[r2SCAN meta-GGA] CrTi₄CN₄ (I4mm, #107) (remark: doubtful: it includes the strain energy of another functional's geometry): heat of formation = -1.56 eV per atom